First-principles data

* Al_Si near the interface of SiO₂ with the polar (0001) and (000-1) faces of 4H-SiC, 1.3 Å into the amorphous SiO2 from interface 2, the C face, (000-1), of 4H-SiC against SiO2, at a site bonded to 1 C + 3 O: DFT (r2SCAN) (remark: one site in one model; the same calculation in HSE06 missed its lab check) thermodynamic charge-state transition energy (0/-1) measured from the valence band top of 4H-SiC 0.07 eV